At the HSE06 level, oxygen interstitial defect in amorphous In-Ga-Zn oxide of metal composition In:Ga:Zn = 1:4:1 (site where it relaxes to a peroxide ion at charge 0, O bonded to Ga (1.92, 1.95 Å) and its partner O to Ga (2.03 Å), Zn (2.06 Å), E_F at the conduction band bottom, against ½O₂) (remark: a learned potential made the glass; not checked against measurements, and a related check on crystals missed; one site in one model; includes a lasting rearrangement of the glass) shows a formation energy in charge state -2 of -1.64 eV.
According to DD-PBE0, an interstitial N₂ molecule in a-InZnO with In:Zn = 1:3 (for E_F at the CB minimum and a reservoir of N₂ gas, at the edge of a void where it settles at charge 0 as undissociated N₂, one N having zero metal coordination and its partner attached to Zn at 2.27 Å) (remark: a learned potential made the glass; not checked against measurements; without dispersion; one site in one model) has a formation energy in charge state 0 of 1.46 eV.
According to RPBE//rev-vdW-DF2, CFC(O)O/Ir(100) (remark: the same calculation in rev-vdW-DF2 missed its lab check) has an E_f (vs. H₂O(g), CH₄(g), HF(g), H₂(g)) of 4.37 eV.
At the HSE06 level, V_N near the SiO₂/Al₀.₂₅Ga₀.₇₅N interface on the polar faces of Al₀.₂₅Ga₀.₇₅N (0.7 Å into the Al0.25Ga0.75N from interface 2, the N face, (000-1), of Al0.25Ga0.75N against SiO2, at a site bonded to 1 Al + 2 Ga + 1 Si, Fermi level at the VBM of Al0.25Ga0.75N, against N2 molecules) (remark: one site in one model; the defect moves or rebonds away from this site; not checked against measurements) shows a defect formation energy in charge state +1 of -0.23 eV, a defect formation energy in charge state 0 of 3.45 eV and a defect formation energy in charge state -1 of 7.31 eV.
According to optB88-vdW//rev-vdW-DF2, cyclo[C(CH₃)(NCH₃)N(CH₃)Si] on NiSi(010) with mixed Ni–Si termination (cell axes ordered b < a < c) (remark: the same calculation in rev-vdW-DF2 missed its lab check; a bond is so stretched that an adsorbate may be little more than its pieces; some starts fell apart, so it may be short-lived) has an E_f (vs. CH₄(g), NH₃(g), SiH₄(g), H₂(g)) of 2.86 eV.
According to optB88-vdW//rev-vdW-DF2, CHNH₂ adsorbed on the Al/Ru-terminated RuAl(110) surface (remark: the same calculation in rev-vdW-DF2 missed its lab check) has an E_f [CH₄(g)/NH₃(g)/H₂(g) reference] of 0.69 eV.
According to r2SCAN, interstitial H near the interface of HfO2 on Ge(001) (2.3 Å into the Ge from interface 2, the lower (001) face of Ge against HfO2, bonded to 2 Ge at charge +1, bonded to 1 Ge at charge -1, Fermi level at the VBM of Ge, against H2 molecules) (remark: one site in one model; not checked against measurements) has a defect formation energy in charge state +1 of 1.24 eV and a defect formation energy in charge state 0 of 1.44 eV.
At the HISS level, V_O near the Al₂O₃/Al₀.₂₅Ga₀.₇₅N(0001) interface (0.8 Å into the amorphous Al2O3 from interface 1, the Ga face, (0001), of Al0.25Ga0.75N against Al2O3, at a site bonded to 2 Al + 1 Ga, Fermi level at the VBM of Al0.25Ga0.75N, against O2 molecules) (remark: one site in one model; not checked against measurements) shows a defect formation energy in charge state +1 of 3.10 eV and a defect formation energy in charge state 0 of 5.66 eV.